Relaxed structures from a DFT study of interstitial O near the interface of HfO2/SiO2 on Si0.75Ge0.25(001) strained to Si

They can include metastable forms and reference structures, such as a clean host or a free molecule. Learned potentials proposed many of the starting structures, and made any amorphous part.

A periodic cell (Ge22H4Hf33O131Si100, charge -2), relaxed in r2SCAN:
290
Lattice="10.8885 0 0 0 10.8885 0 1.0626 -0.3853 38.1647" pbc="T T T"
O 2.839 2.775 0.017
O 8.313 8.137 0.061
Si 4.037 3.882 0.221
Si 9.466 9.282 0.214
Si 1.596 1.76 0.331
Si 1.984 7.074 0.306
Si 4.064 9.391 0.268
Si 7.201 6.998 0.406
Si 7.497 1.798 0.496
Si 9.137 3.568 0.477
Ge 2.823 0.058 1.533
Si 0.233 8.151 1.508
Si 5.671 2.79 1.58
Si 3.046 5.515 1.635
Ge 5.596 8.217 1.629
Si 8.49 0.043 1.656
Ge 8.324 5.408 1.712
Ge 0.066 2.764 1.765
Si 4.289 1.4 2.91
Ge 1.561 4.209 3.01
Si 9.774 6.834 2.982
Si 1.511 9.536 2.978
Ge 7.053 9.573 3.031
Si 6.923 4.104 3.097
Si 4.326 6.828 3.081
Si 9.759 1.298 3.176
Si 5.626 0.088 4.332
Ge 2.934 2.724 4.369
Si 8.344 2.737 4.426
Si 0.197 5.534 4.407
Si 5.628 5.465 4.442
Si 2.916 8.22 4.377
Ge 8.27 8.003 4.479
Si 0.225 10.833 4.487
Si 1.537 6.877 5.749
Si 9.685 9.48 5.743
Si 4.253 9.673 5.729
Si 1.556 1.375 5.804
Si 6.971 1.392 5.759
Si 4.24 4.127 5.773
Si 9.757 4.117 5.773
Si 6.738 6.647 6.133
Ge 8.387 0.035 7.123
Ge 2.843 5.495 7.149
Si 2.931 0.081 7.179
Si 0.21 2.751 7.166
Ge 5.622 2.752 7.154
Si 8.469 5.459 7.199
O 5.675 5.816 7.234
Ge 11.066 8.191 7.172
Si 5.637 8.465 7.161
Si 4.586 6.66 8.29
Si 9.78 1.355 8.53
Si 4.301 1.392 8.585
Si 1.527 4.126 8.561
Ge 7.056 4.093 8.588
Si 9.752 6.814 8.609
Ge 1.638 9.515 8.572
Si 7.035 9.641 8.592
Si 11.081 -0.026 9.902
Si 2.955 2.814 9.905
Ge 3.087 8.014 9.855
Si 8.353 8.195 9.935
Si 5.681 0.06 9.975
Ge 8.392 2.645 9.976
Si 5.66 5.436 10.005
Si 11.107 5.471 9.984
Si 1.566 1.398 11.135
Si 4.34 9.522 11.249
Si 9.711 4.108 11.29
Si 1.593 6.844 11.328
Si 6.994 6.834 11.308
Si 7.008 1.345 11.437
Si 4.313 4.113 11.395
Si 9.702 9.544 11.353
Ge 2.974 0.096 12.501
Ge 11.073 2.665 12.556
Si 2.97 5.541 12.719
Ge 8.355 5.486 12.702
Ge 5.677 8.204 12.747
Si 11.099 8.178 12.691
Si 8.341 -0.031 12.819
Si 5.663 2.732 12.794
Ge 1.576 4.068 13.911
Si 1.65 9.599 13.885
Si 4.296 1.315 14.091
Si 9.778 1.322 14.077
Si 9.757 6.85 14.106
Si 6.996 4.115 14.167
Si 4.247 6.907 14.194
Ge 7.037 9.514 14.365
Si 2.651 2.486 15.241
Si 0.556 0.18 15.31
Si 8.72 2.981 15.323
Si 10.928 5.206 15.253
Si 3.264 8.76 15.357
Si 5.057 10.404 15.421
Si 5.852 5.759 15.454
Si 8.247 7.825 15.636
O 1.577 1.372 15.795
O 9.824 4.101 15.853
O 7.062 6.745 15.956
H 0.802 5.806 16.372
O 3.09 3.283 16.604
O 8.16 2.215 16.672
O 11.188 10.246 16.731
H 5.277 -0.056 16.837
O 2.476 8.636 16.846
O 5.126 5.376 16.881
O 8.896 8.077 17.15
Si 1.276 9.352 17.679
Si 2.603 3.37 18.13
O 6.468 3.53 18.148
Si 7.863 2.709 18.169
O 10.032 5.904 18.199
O 1.073 3.955 18.261
Si 5.307 4.646 18.287
Si 9.79 7.498 18.366
O 11.221 8.248 18.412
O 9.227 3.454 18.694
O 2.695 1.901 18.785
O 3.821 4.22 18.824
Si 10.507 4.476 18.81
O 1.96 10.248 18.859
O 7.49 1.466 19.12
O 5.929 5.591 19.464
Si 2.062 0.742 19.685
O 9.007 7.733 19.813
O 0.559 1.264 20.059
O 6.67 10.059 20.155
Si 7.536 0.536 20.415
O 10.735 4.717 20.394
O 9.124 0.231 20.65
Si 6.376 5.18 20.962
O 2.913 0.555 21.051
Si 10.394 1.02 21.228
O 7.822 4.53 21.254
Si 9.193 7.979 21.399
Hf 5.997 8.78 21.465
O 5.278 4.145 21.602
O 6.372 6.646 21.687
O 7.059 1.212 21.8
O 3.242 5.747 21.83
O 10.35 8.947 21.788
Hf 9.715 4.452 21.981
O 10.03 2.403 22.077
O 4.144 8.22 22.058
O 7.846 8.551 22.227
O 2.84 3.132 22.332
O 9.324 6.568 22.258
O 1.543 7.688 22.321
Si 3.88 4.353 22.35
O 11.063 0.275 22.508
Si 3.006 7.174 22.537
O 5.398 10.257 22.736
Hf 3.134 1.021 22.947
O 11.284 4.802 23.313
Hf 0.691 9.227 23.3
Hf 7.576 6.617 23.495
O 2.586 9.941 23.462
Hf 6.572 0.839 23.685
O 4.894 1.943 23.739
O 1.587 1.805 23.909
O 3.833 4.586 24.011
O 6.461 4.989 23.982
Hf 10.431 1.53 24.124
O 8.852 4.852 24.125
O 8.402 1.965 24.168
O 3.339 7.192 24.212
O 5.874 7.598 24.213
Hf 1.839 3.818 24.337
Hf 4.439 9.178 24.285
O 11.456 7.818 24.831
Hf 10.422 6.023 24.894
O 10.626 10.588 24.898
O 8.722 7.442 24.951
O 6.217 10.136 25.05
Hf 5.033 5.907 25.146
O 3.713 0.325 25.223
Hf 7.496 3.592 25.172
O 10.992 3.062 25.424
O 1.373 5.47 25.63
O 6.572 1.659 25.702
Hf 4.534 2.183 25.878
O 2.713 3 26.063
O 5.581 3.997 26.092
Hf 2.152 7.305 26.174
O 3.711 8.761 26.191
O 6.694 6.259 26.483
O 3.754 6.009 26.667
O 8.593 9.759 26.684
O 9.785 5.987 26.769
Hf 6.809 -0.252 26.915
Hf 8.291 7.575 26.944
O 1.449 0.761 27.002
O 1.277 9.108 27.03
Hf 10.514 10.404 26.955
O 7.991 3.747 27.062
Hf 3.013 10.461 27.067
O 9.916 1.438 27.191
Hf 0.935 2.701 27.323
O 4.688 0.877 27.51
O 6.478 8.809 27.71
Hf 6.506 4.903 28.052
O 1.95 6.899 28.232
O 9.967 7.94 28.176
O 7.261 1.125 28.347
O 10.384 3.904 28.354
Hf 8.872 2.484 28.538
O 2.234 3.783 28.475
O 4.899 3.663 28.612
Hf 3.377 5.458 28.657
O 8.017 6.165 28.704
Hf 9.949 5.842 28.914
O 5.221 6.378 29.003
O 2.764 9.719 29.03
O 10.612 10.324 29.032
Hf 0.827 8.5 29.143
Hf 5.593 1.872 29.366
O 0.917 1.857 29.492
Hf 5.751 8.321 29.545
O 7.296 3.462 29.556
O 5.41 10.487 29.821
O 3.718 1.503 30.038
O 11.068 6.92 30.261
O 9.278 1.876 30.425
Hf 2.345 2.961 30.36
O 2.899 5.098 30.535
O 7.37 8.192 30.512
Hf 10.893 0.48 30.746
Hf 3.606 10.362 30.684
O 9.53 4.666 30.876
O 4.389 8.465 31.034
O 0.898 9.35 31.045
O 5.833 2.507 31.383
Hf 7.92 3.242 31.558
O 1.935 0.848 31.744
O 1.035 3.677 31.799
Si 10.559 4.496 32.106
Si 7.699 8.388 32.084
O 3.482 3.365 32.223
O 7.052 4.928 32.202
O 9.16 7.822 32.333
Hf 11.154 7.863 32.319
O 9.864 0.088 32.423
O 2.379 7.201 32.406
O 7.455 9.937 32.446
Hf 2.498 5.173 32.626
Si 4.818 2.591 32.667
O 7.782 1.685 32.751
O 11.221 5.803 32.771
O 3.191 9.825 32.842
O 6.482 7.581 32.894
O 4.252 1.093 32.997
Si 8.389 0.234 33.072
Si 2.733 0.466 33.141
O 4.707 5.934 33.081
Hf 4.036 7.939 33.126
O 9.72 3.582 33.188
Si 6.358 5.926 33.236
O 5.433 3.307 33.988
O 11.163 8.736 34.079
O 1.905 0.771 34.448
O 2.429 5.189 34.57
O 7.172 5.826 34.636
O 8.232 0.053 34.684
Si 9.955 3.426 34.87
O 3.391 7.595 34.957
O 11.49 2.878 35.157
O 3.468 2.536 35.424
O 8.757 2.491 35.369
O 9.616 4.911 35.386
O 9.234 7.466 35.352
Si 5.095 2.794 35.532
Si 10.726 8.146 35.524
O 6.171 1.554 35.644
Si 1.937 1.958 35.578
Si 8.469 6.059 35.615
Si 2.411 6.437 35.608
Si 7.783 1.224 35.715
O 11.787 6.964 35.822
O 5.426 3.804 36.754
O 10.807 9.213 36.758
O 1.845 1.275 37.029
O 2.806 5.868 37.063
O 7.85 5.988 37.099
O 8.129 0.755 37.197
H 5.754 9.582 37.209
H 10.685 3.565 37.297
O 4.029 7.89 37.938

A periodic cell (Ge22H4Hf33O131Si100, charge -2), relaxed in r2SCAN:
290
Lattice="10.8885 0 0 0 10.8885 0 1.0626 -0.3853 38.1647" pbc="T T T"
O 2.877 2.788 0.055
O 8.355 8.16 0.111
Si 4.072 3.9 0.222
Si 9.514 9.303 0.201
Si 1.631 1.773 0.339
Si 2.064 7.099 0.288
Si 4.132 9.419 0.293
Si 7.246 7.012 0.415
Si 7.536 1.841 0.5
Si 9.179 3.597 0.503
Ge 2.871 0.081 1.547
Si 0.314 8.18 1.467
Si 8.56 0.091 1.626
Si 5.712 2.838 1.597
Si 3.099 5.535 1.647
Ge 8.342 5.421 1.743
Ge 5.636 8.211 1.651
Ge 0.108 2.781 1.778
Si 4.334 1.439 2.917
Si 9.908 6.807 2.91
Ge 1.594 4.237 3.023
Si 1.566 9.541 2.98
Ge 7.076 9.657 2.966
Si 4.37 6.832 3.119
Si 9.8 1.319 3.187
Si 6.934 4.141 3.151
Si 5.657 0.116 4.327
Ge 8.541 8.207 4.252
Ge 2.981 2.767 4.374
Si 8.372 2.751 4.417
Si 0.231 5.537 4.447
Si 2.951 8.218 4.379
Si 0.309 -0.015 4.465
Si 5.683 5.53 4.538
Si 7.201 6.903 5.699
Si 4.329 9.639 5.704
Si 1.626 1.385 5.818
Si 7.003 1.412 5.75
Si 4.282 4.148 5.821
Si 9.744 4.122 5.795
Si 1.596 6.867 5.783
Si 9.797 9.548 5.769
Si 5.915 8.407 6.934
Ge 8.414 0.053 7.098
Si 2.995 0.041 7.165
Ge 5.617 2.728 7.154
Si 11.08 2.711 7.153
Ge 2.801 5.387 7.195
Si 8.406 5.508 7.161
Ge 11.079 8.153 7.18
O 5.148 7.263 7.784
Si 9.748 1.368 8.529
Ge 6.982 4.151 8.547
Si 7.084 9.625 8.54
Si 4.297 1.37 8.597
Si 1.474 4.037 8.584
Si 9.723 6.8 8.605
Ge 1.593 9.559 8.55
Si 4.096 6.542 8.778
Si 5.685 0.01 9.921
Si 11.02 -0.025 9.903
Ge 8.342 2.691 9.931
Si 2.925 2.755 9.915
Si 8.333 8.175 9.918
Si 11.064 5.428 9.96
Ge 2.904 8.141 10.018
Si 5.579 5.326 10.072
Si 1.532 1.355 11.146
Si 9.673 4.091 11.292
Si 6.948 6.805 11.277
Si 4.371 9.53 11.289
Si 9.666 9.517 11.348
Si 6.988 1.318 11.396
Si 1.51 6.772 11.376
Si 4.267 4.001 11.457
Ge 2.951 0.067 12.51
Ge 11.031 2.629 12.543
Si 2.946 5.493 12.721
Ge 8.301 5.455 12.682
Si 11.046 8.155 12.703
Si 8.322 -0.05 12.788
Si 5.644 2.653 12.814
Ge 5.66 8.158 12.756
Ge 1.533 4.034 13.899
Si 1.626 9.562 13.881
Si 4.263 1.268 14.112
Si 9.748 1.286 14.07
Si 9.704 6.811 14.09
Si 6.965 4.078 14.165
Si 4.208 6.875 14.193
Ge 7.019 9.495 14.35
Si 2.617 2.464 15.237
Si 10.889 5.178 15.234
Si 0.526 0.145 15.301
Si 8.692 2.944 15.316
Si 5.815 5.727 15.449
Si 3.23 8.725 15.358
Si 5.024 10.354 15.414
Si 8.224 7.798 15.628
O 1.535 1.351 15.766
O 9.796 4.067 15.826
O 7.019 6.735 15.914
H 0.768 5.796 16.338
O 3.053 3.265 16.588
O 8.143 2.173 16.659
O 11.167 10.213 16.715
H 5.272 -0.116 16.826
O 2.445 8.602 16.838
O 5.097 5.362 16.875
O 8.875 8.037 17.132
Si 1.253 9.33 17.685
Si 2.58 3.341 18.127
O 6.456 3.514 18.087
Si 7.843 2.681 18.16
O 1.054 3.933 18.247
O 10.017 5.873 18.175
Si 5.294 4.62 18.284
Si 9.766 7.464 18.364
O 11.194 8.222 18.396
O 9.212 3.426 18.663
O 2.677 1.865 18.758
O 3.807 4.187 18.806
Si 10.487 4.449 18.812
O 1.94 10.23 18.849
O 7.445 1.452 19.111
O 5.923 5.553 19.456
Si 2.059 0.72 19.697
O 8.984 7.7 19.799
O 0.56 1.249 20.063
O 6.663 10.029 20.134
Si 7.529 0.504 20.402
O 10.711 4.695 20.387
O 9.126 0.216 20.585
Si 6.374 5.158 20.964
O 2.917 0.54 21.05
Si 10.375 1 21.218
O 7.818 4.499 21.233
Si 9.186 7.956 21.389
Hf 5.988 8.765 21.469
O 5.273 4.126 21.6
O 6.374 6.626 21.675
O 10.361 8.915 21.744
O 7.084 1.172 21.794
O 3.241 5.721 21.842
Hf 9.702 4.43 21.994
O 4.13 8.196 22.018
O 10.012 2.384 22.058
O 9.312 6.547 22.246
O 7.849 8.537 22.216
O 2.84 3.112 22.332
O 1.536 7.661 22.317
Si 3.882 4.329 22.365
O 11.011 0.245 22.505
Si 3.004 7.157 22.532
O 5.406 10.231 22.727
Hf 3.147 1.012 22.969
O 11.275 4.78 23.308
Hf 0.682 9.206 23.286
O 2.572 9.923 23.443
Hf 7.568 6.612 23.498
Hf 6.592 0.816 23.689
O 4.931 1.935 23.709
O 1.563 1.784 23.893
O 3.837 4.557 24.026
O 6.45 4.985 23.984
Hf 10.418 1.511 24.124
O 8.841 4.843 24.117
O 8.398 1.967 24.161
O 3.338 7.182 24.205
O 5.867 7.594 24.194
Hf 1.833 3.791 24.34
Hf 4.425 9.181 24.29
O 11.447 7.807 24.821
Hf 10.418 6.008 24.891
O 8.719 7.439 24.943
O 10.627 10.575 24.903
Hf 5.024 5.908 25.149
O 6.195 10.124 25.059
O 3.7 0.322 25.189
Hf 7.476 3.58 25.172
O 10.978 3.052 25.422
O 1.367 5.463 25.621
O 6.565 1.656 25.698
Hf 4.506 2.189 25.829
O 2.679 3.003 26.086
O 5.571 4.006 26.114
Hf 2.137 7.302 26.176
O 3.699 8.748 26.19
O 6.684 6.27 26.478
O 3.743 6.012 26.674
O 8.574 9.77 26.682
O 9.785 5.989 26.768
Hf 6.757 -0.25 26.923
Hf 8.282 7.594 26.936
O 1.437 0.762 27.021
O 1.263 9.108 27.027
Hf 10.494 10.4 26.955
Hf 3.016 10.469 27.048
O 7.985 3.751 27.059
O 9.911 1.439 27.196
Hf 0.926 2.7 27.32
O 4.705 0.887 27.498
O 6.502 8.785 27.721
Hf 6.496 4.913 28.045
O 1.922 6.889 28.232
O 9.963 7.952 28.167
O 7.261 1.128 28.352
O 10.373 3.907 28.362
Hf 8.859 2.487 28.527
O 2.217 3.792 28.491
O 4.874 3.713 28.66
Hf 3.377 5.461 28.66
O 8.014 6.17 28.703
Hf 9.946 5.852 28.896
O 5.216 6.397 29.007
O 2.752 9.712 29.022
O 10.604 10.328 29.043
Hf 0.825 8.508 29.132
Hf 5.577 1.884 29.325
O 0.914 1.863 29.516
Hf 5.765 8.324 29.545
O 7.285 3.469 29.551
O 5.399 10.475 29.801
O 3.716 1.499 30.039
O 11.047 6.94 30.271
O 9.264 1.878 30.429
Hf 2.35 2.966 30.359
O 2.886 5.119 30.547
O 7.381 8.209 30.532
Hf 10.889 0.488 30.744
Hf 3.595 10.356 30.665
O 9.529 4.658 30.896
O 4.395 8.467 31.044
O 0.915 9.359 31.047
O 5.842 2.504 31.383
Hf 7.913 3.24 31.539
O 1.944 0.853 31.759
O 1.047 3.679 31.815
Si 10.567 4.495 32.113
Si 7.707 8.408 32.1
O 3.498 3.379 32.226
O 7.072 4.931 32.227
Hf 11.161 7.864 32.296
O 9.873 0.1 32.442
O 2.386 7.207 32.416
O 9.168 7.848 32.368
O 7.457 9.955 32.477
Hf 2.502 5.179 32.618
Si 4.832 2.6 32.664
O 7.794 1.709 32.784
O 11.228 5.807 32.775
O 6.497 7.593 32.915
O 3.212 9.837 32.854
O 4.262 1.116 33.036
Si 8.4 0.253 33.086
Si 2.75 0.475 33.145
O 4.726 5.943 33.099
Hf 4.05 7.949 33.109
O 9.752 3.584 33.218
Si 6.375 5.938 33.248
O 5.443 3.322 33.994
O 11.204 8.722 34.083
O 1.93 0.783 34.465
O 2.439 5.198 34.58
O 8.255 0.074 34.708
O 7.193 5.842 34.657
Si 9.979 3.438 34.88
O 3.413 7.615 34.965
O 11.508 2.884 35.208
O 8.783 2.514 35.413
O 9.643 4.921 35.415
O 9.266 7.476 35.386
O 3.487 2.556 35.466
Si 5.114 2.812 35.529
Si 10.765 8.145 35.52
Si 1.961 1.965 35.59
Si 8.496 6.069 35.62
Si 2.445 6.45 35.602
Si 7.802 1.249 35.725
O 6.19 1.576 35.665
O 11.823 6.975 35.876
O 5.451 3.819 36.766
O 10.834 9.227 36.756
O 1.878 1.28 37.051
O 2.876 5.889 37.063
O 7.889 6.004 37.121
O 8.131 0.791 37.225
H 10.734 3.656 37.347
H 5.858 9.621 37.262
O 4.111 7.92 37.94

A periodic cell (Ge22H4Hf33O131Si100), relaxed in r2SCAN:
290
Lattice="10.8885 0 0 0 10.8885 0 1.0626 -0.3853 38.1647" pbc="T T T"
O 2.817 2.81 0.066
O 8.277 8.166 0.109
Si 4.027 3.903 0.206
Si 9.446 9.299 0.183
Si 1.573 1.787 0.315
Si 1.973 7.091 0.284
Si 4.04 9.426 0.264
Si 7.164 7.016 0.377
Si 7.482 1.828 0.478
Si 9.122 3.598 0.472
Ge 2.802 0.098 1.523
Si 0.212 8.17 1.48
Si 8.495 0.079 1.629
Si 5.657 2.815 1.585
Si 3.049 5.542 1.627
Ge 5.559 8.221 1.615
Ge 8.254 5.416 1.696
Ge 10.935 2.785 1.757
Si 4.27 1.428 2.908
Si 9.748 6.82 2.913
Si 1.49 9.562 2.943
Ge 1.538 4.246 2.985
Ge 6.993 9.647 2.961
Si 6.895 4.119 3.125
Si 4.313 6.842 3.097
Si 9.746 1.323 3.168
Si 5.593 0.108 4.337
Si 2.879 8.242 4.337
Ge 8.373 8.183 4.338
Si 8.325 2.741 4.427
Ge 2.923 2.779 4.351
Si 0.125 5.532 4.37
Si 0.239 -0.014 4.462
Si 5.63 5.506 4.5
Si 1.455 6.907 5.655
Si 4.255 9.627 5.706
Si 1.575 1.407 5.789
Si 6.944 1.41 5.758
Si 9.716 4.125 5.777
Si 4.238 4.158 5.788
Si 7.016 6.851 5.823
Si 9.706 9.555 5.76
Ge 2.768 5.541 7.032
Ge 8.333 0.031 7.138
Si 5.631 8.292 7.083
Si 2.954 0.086 7.151
Si 0.211 2.764 7.163
Ge 5.598 2.769 7.169
Si 8.396 5.491 7.183
Ge 11.033 8.184 7.153
Si 4.071 7.038 8.298
Si 9.768 1.355 8.523
Si 1.567 4.131 8.546
Ge 1.528 9.625 8.515
Si 4.301 1.38 8.59
Ge 7.106 4.04 8.579
Si 9.732 6.806 8.599
Si 7.002 9.536 8.561
O 4.816 5.937 9.211
Si 5.701 0.03 9.938
Si 11.041 0.013 9.929
Si 2.985 2.805 9.918
Si 8.365 8.171 9.948
Ge 2.902 8.255 9.93
Ge 8.435 2.634 9.989
Si 11.108 5.448 9.95
Si 5.871 5.21 10.194
Si 1.592 1.389 11.144
Si 9.748 4.095 11.309
Si 1.604 6.787 11.315
Si 4.392 9.545 11.28
Si 7.034 1.299 11.424
Si 7.081 6.8 11.376
Si 9.721 9.514 11.363
Si 4.378 3.974 11.494
Ge 3 0.088 12.53
Ge 11.098 2.638 12.569
Si 3.028 5.501 12.7
Si 11.137 8.146 12.692
Si 8.365 -0.066 12.821
Ge 8.42 5.442 12.771
Ge 5.694 8.161 12.755
Si 5.717 2.623 12.876
Ge 1.612 4.049 13.899
Si 1.678 9.573 13.888
Si 9.795 1.293 14.078
Si 9.821 6.824 14.141
Si 4.321 1.253 14.16
Si 7.033 4.065 14.209
Si 4.26 6.874 14.198
Ge 7.052 9.483 14.368
Si 0.568 0.149 15.312
Si 2.669 2.47 15.259
Si 10.99 5.176 15.284
Si 8.765 2.94 15.36
Si 3.269 8.716 15.378
Si 5.866 5.726 15.465
Si 5.076 10.337 15.465
Si 8.281 7.802 15.646
O 1.577 1.358 15.764
O 9.885 4.06 15.84
O 7.096 6.711 15.903
H 0.883 5.757 16.395
O 3.075 3.287 16.602
O 8.225 2.16 16.693
O 11.203 10.212 16.714
O 2.471 8.595 16.842
H 5.319 -0.138 16.878
O 5.121 5.396 16.88
O 8.905 8.06 17.147
Si 1.283 9.33 17.695
O 6.501 3.543 18.033
Si 2.61 3.357 18.148
Si 7.878 2.7 18.179
O 10.046 5.887 18.167
O 1.086 3.951 18.272
Si 5.331 4.633 18.281
Si 9.793 7.475 18.381
O 11.223 8.23 18.409
O 9.24 3.449 18.689
O 2.701 1.875 18.762
O 3.85 4.192 18.811
Si 10.517 4.473 18.831
O 1.976 10.239 18.842
O 7.44 1.496 19.139
O 5.964 5.558 19.452
Si 2.072 0.729 19.693
O 9.003 7.709 19.807
O 0.568 1.251 20.048
O 6.664 10.058 20.146
Si 7.53 0.532 20.419
O 10.735 4.738 20.4
O 9.126 0.244 20.599
O 2.926 0.543 21.047
Si 6.385 5.175 20.971
Si 10.39 1.017 21.215
O 7.828 4.518 21.25
Si 9.193 7.975 21.398
Hf 5.993 8.787 21.476
O 5.279 4.144 21.596
O 6.378 6.648 21.672
O 7.075 1.196 21.812
O 3.244 5.742 21.823
O 10.36 8.944 21.75
Hf 9.713 4.449 21.997
O 4.141 8.216 22.039
O 10.03 2.403 22.056
O 7.851 8.557 22.221
O 2.846 3.124 22.323
Si 3.881 4.349 22.35
O 9.321 6.568 22.256
O 1.542 7.683 22.31
O 11.043 0.268 22.498
Si 3.006 7.17 22.528
O 5.385 10.264 22.737
Hf 3.141 1.019 22.954
O 11.286 4.802 23.31
Hf 0.687 9.22 23.287
Hf 7.574 6.624 23.497
O 2.578 9.938 23.454
Hf 6.572 0.836 23.698
O 4.898 1.947 23.741
O 1.583 1.802 23.897
O 3.832 4.584 24.008
O 6.461 4.995 23.978
Hf 10.427 1.526 24.117
O 8.852 4.851 24.115
O 8.401 1.971 24.165
O 3.338 7.192 24.204
O 5.87 7.604 24.199
Hf 1.837 3.816 24.335
Hf 4.43 9.179 24.285
O 11.453 7.815 24.82
Hf 10.42 6.022 24.894
O 8.72 7.443 24.949
O 10.623 10.588 24.891
Hf 5.029 5.911 25.141
O 6.208 10.135 25.053
O 3.705 0.329 25.212
Hf 7.494 3.594 25.17
O 10.989 3.061 25.416
O 1.37 5.468 25.629
O 6.573 1.66 25.706
Hf 4.532 2.19 25.877
O 2.707 2.999 26.06
O 5.578 4 26.088
Hf 2.146 7.306 26.169
O 3.704 8.763 26.187
O 6.687 6.263 26.479
O 3.75 6.012 26.665
O 8.588 9.76 26.68
O 9.778 5.985 26.767
Hf 6.805 -0.254 26.917
Hf 8.285 7.578 26.942
Hf 10.507 10.409 26.946
O 1.44 0.765 27.003
O 1.268 9.11 27.023
O 7.985 3.749 27.062
Hf 3.005 10.465 27.057
O 9.908 1.441 27.187
Hf 0.925 2.704 27.315
O 4.677 0.881 27.507
O 6.477 8.806 27.711
Hf 6.496 4.907 28.047
O 1.934 6.895 28.227
O 9.961 7.938 28.173
O 7.252 1.123 28.35
O 10.376 3.903 28.357
Hf 8.862 2.485 28.531
O 2.225 3.781 28.475
O 4.889 3.662 28.608
Hf 3.367 5.46 28.649
O 8.01 6.165 28.703
Hf 9.942 5.845 28.906
O 5.211 6.379 29.004
O 2.755 9.714 29.018
O 10.603 10.325 29.029
Hf 0.821 8.503 29.131
Hf 5.581 1.872 29.357
O 0.906 1.858 29.499
Hf 5.745 8.321 29.541
O 7.283 3.46 29.554
O 5.392 10.479 29.813
O 3.71 1.502 30.047
O 11.054 6.93 30.267
O 9.261 1.875 30.428
Hf 2.336 2.961 30.355
O 2.885 5.105 30.535
O 7.366 8.205 30.513
Hf 10.881 0.482 30.738
Hf 3.587 10.358 30.671
O 9.518 4.663 30.883
O 4.38 8.464 31.038
O 0.904 9.356 31.039
O 5.831 2.499 31.387
Hf 7.91 3.239 31.544
O 1.928 0.854 31.751
O 1.031 3.682 31.806
Si 10.554 4.501 32.104
Si 7.69 8.401 32.084
O 3.478 3.373 32.223
O 7.045 4.927 32.202
Hf 11.143 7.864 32.29
O 9.859 0.087 32.429
O 2.369 7.208 32.409
O 9.149 7.837 32.351
O 7.44 9.947 32.461
Hf 2.491 5.179 32.61
Si 4.812 2.596 32.661
O 7.784 1.701 32.778
O 11.211 5.809 32.774
O 6.473 7.587 32.892
O 3.19 9.834 32.851
O 4.243 1.112 33.035
Si 8.385 0.242 33.071
Si 2.728 0.473 33.14
O 4.697 5.938 33.082
Hf 4.031 7.948 33.107
O 9.723 3.589 33.201
Si 6.347 5.933 33.221
O 5.423 3.321 33.989
O 11.176 8.727 34.075
O 1.901 0.784 34.454
O 2.413 5.191 34.572
O 7.162 5.833 34.63
O 8.234 0.062 34.695
Si 9.948 3.438 34.863
O 3.392 7.604 34.964
O 11.479 2.892 35.19
O 8.759 2.506 35.403
O 9.607 4.916 35.408
O 9.233 7.473 35.373
O 3.462 2.551 35.464
Si 5.089 2.806 35.517
Si 10.731 8.143 35.504
Si 1.928 1.973 35.568
Si 8.459 6.066 35.592
Si 2.411 6.445 35.59
Si 7.776 1.239 35.702
O 6.164 1.571 35.659
O 11.793 6.98 35.869
O 10.783 9.222 36.75
O 5.421 3.81 36.761
O 1.829 1.292 37.034
O 2.819 5.877 37.061
O 7.827 6.009 37.087
O 8.1 0.775 37.206
H 5.756 9.609 37.221
H 10.69 3.641 37.319
O 3.986 7.944 37.957
